Computed values

[PET-MAD scaled to r2SCAN, in a cluster expansion on structures that the potential relaxed and DFT didn't] AgMg₂InSe₄ (Pmn2₁), pair: Ag Mg: critical temperature for disordering from a machine-learned interatomic potential's cluster expansion, scaled to density functional theory = 740 K, T for full site disorder (MLIP-based CE, DFT-scaled) = 1130 K, degree of antisite disorder at T = 1000 K from an ML-potential cluster expansion rescaled to DFT = 58.3 %, DFT-scaled ordering energy (ML potential cluster expansion) = 20 meV/atom
[rev-vdW-DF2] Y₃C (R3̄m): formation enthalpy = -0.2 eV per atom
[DFT-HSE06] AgMg₂GaS₄ (I4̄2m): atomic volume = 22 A^3/atom
[r2SCAN, with HSE06's ε∞] MnZrO₃ (R3c): highest piezoelectric coupling k² for thickness-longitudinal vibration = 0.4 %, largest g33 over all crystal orientations = 17.7 mV m/N, largest ratio of the squared effective piezoelectric coefficient e31,f to the absolute permittivity = 2.9 GPa, maximum thickness-shear electromechanical coupling coefficient k² = 2.3 %